Computed values

bare NiAl(110), surface Ni atom (bonded to H, 6 Al and 4 Ni, and to Si of the adsorbate; level with the adsorbate-free surface's top heavy atom) beside reacted SiH3Cl (split into SiH3 (on Ni) and Cl (on Al and Ni)), coverage 1.08 per nm² by r2SCAN ΔSCF on r2SCAN+rVV10 geometries (remark: its lab check passed, but had no case like this; other products may be lower) -> Ni 2p3/2 BE (vs. E_F, one-point calibration to experiment) 853.12 eV, binding energy offset of the nickel 2p3/2 photoemission peak from the substrate's own peak 0.24 eV, Ni 2p3/2 CLS in the initial-state approximation, relative to the substrate peak 0.29 eV, Ni 2p3/2 XPS shift due to final-state effects, measured from the substrate's own peak -0.05 eV